First-principles data

monolayer MoₓW₁₋ₓSe₂ (x = 0.25) stacked on monolayer MoSeS by HSE06 with r²SCAN's spin-orbit shift -> calculated Eg(MoSeS) 1.94 eV, calculated Eg(Mo₀.₂₅W₀.₇₅Se₂) 1.74 eV
monolayer HfS₂ stacked on monolayer MoₓW₁₋ₓSe₂ (x = 0.75) by HSE06 with r²SCAN's spin-orbit shift -> calculated Eg(Mo₀.₇₅W₀.₂₅Se₂) 1.78 eV, calculated Eg(HfS₂) 2.01 eV
monolayer MoₓW₁₋ₓSe₂ (x = 0.5) stacked on monolayer ZrSe₂ by HSE06 with r²SCAN's spin-orbit shift -> calculated Eg(ZrSe₂) 1.08 eV, calculated Eg(Mo₀.₅W₀.₅Se₂) 1.76 eV
SnO on In2Se3-oct by HSE06 with r²SCAN's spin-orbit shift -> calculated Eg(In₂Se₃-oct) 1.50 eV, calculated Eg(SnO) 3.96 eV
Mo0.25W0.75Te2 on PbI2 by HSE06 with r²SCAN's spin-orbit shift -> calculated Eg(PbI₂) 2.54 eV, calculated Eg(Mo₀.₂₅W₀.₇₅Te₂) 1.22 eV
monolayer WSi₂N₄ stacked on monolayer BiITe by HSE06 with r²SCAN's spin-orbit shift -> calculated Eg(BiITe) 1.17 eV, calculated Eg(WSi₂N₄) 2.73 eV
MoSeS on WS2 by HSE06 with r²SCAN's spin-orbit shift -> calculated Eg(WS₂) 2.04 eV, calculated Eg(MoSeS) 1.94 eV
monolayer In2Se3-oct stacked on monolayer InSe by HSE06 with r²SCAN's spin-orbit shift -> calculated Eg(InSe) 2.39 eV, calculated Eg(In₂Se₃-oct) 1.50 eV
WS2 on In2Se3-tet by HSE06 with r²SCAN's spin-orbit shift -> calculated Eg(In₂Se₃-tet) 1.50 eV, calculated Eg(WS₂) 2.04 eV
AlOCl on MoS2 by HSE06 with r²SCAN's spin-orbit shift -> calculated Eg(MoS₂) 2.07 eV, calculated Eg(AlOCl) 7.51 eV
monolayer InOBr stacked on monolayer ZrS₂ by HSE06 with r²SCAN's spin-orbit shift -> calculated Eg(ZrS₂) 1.98 eV, calculated Eg(InOBr) 3.65 eV
monolayer GaTe stacked on monolayer MoTe₂ by HSE06 with r²SCAN's spin-orbit shift -> calculated Eg(MoTe₂) 1.37 eV, calculated Eg(GaTe) 2.11 eV
phosphorene on MoSi2N4 by HSE06 with r²SCAN's spin-orbit shift -> calculated Eg(MoSi₂N₄) 2.40 eV, calculated Eg(phosphorene) 1.55 eV
monolayer YOI stacked on monolayer ZrS₃ by HSE06 with r²SCAN's spin-orbit shift -> calculated Eg(ZrS₃) 2.01 eV, calculated Eg(YOI) 4.44 eV
SnO on GaS by HSE06 with r²SCAN's spin-orbit shift -> calculated Eg(GaS) 3.30 eV, calculated Eg(SnO) 3.96 eV
monolayer ZrSeS stacked on monolayer MoSTe by HSE06 with r²SCAN's spin-orbit shift (remark: unreliable, as it has next to no gap) -> calculated Eg(MoSTe) 1.49 eV, calculated Eg(ZrSeS) 1.38 eV